When the reaction Mo(cht)(CO)2* + H2 → Mo(cht)(CO)(H2)* + CO (with further changes of bonds) on a-HfO2:OH (6.7 per nm²) with Mo(cht)(CO)2* from the Mo(cht)(CO)3 → Mo(cht)(CO)2* + CO step (1.19 nm² cell, gas at 10 Pa) is calculated with transition-state theory on optB88-vdW//r2SCAN+rVV10 (remark: not checked against measurements; a higher saddle may lie on the way; a lower path may exist; one patch of a glass that a learned potential made; other bonds change too; the precursor's own reaction is doubtful; the reference surface relaxed to a lower form; the surface rearranged as it relaxed; with estimated vibrations), the log10 of the net rate per site in s⁻¹, ignoring competing reactions (150 °C) is -27.3, the log10 of the net rate per site in s⁻¹, ignoring competing reactions (250 °C) is -21.5, the log10 of the net rate per site in s⁻¹, ignoring competing reactions (350 °C) is -17.5 and the log10 of the net rate per site in s⁻¹, ignoring competing reactions (450 °C) is -14.7.